compound; theory; result
AgGaS₂(110)/ZnF₂(110) heterojunction; r2SCAN+rVV10 with HSE06 band edges; "VBM of AgGaS₂ relative to ZnF₂ 3.82 eV; CBM of AgGaS₂ relative to ZnF₂ -0.0661 eV"
R-3m CuInO2(11-20) on Pm-3m SrTiO3(110); r2SCAN+rVV10 with HSE06 band edges; "VBM of CuInO₂ relative to SrTiO₃ 1.78 eV; CBM of CuInO₂ relative to SrTiO₃ 0.133 eV"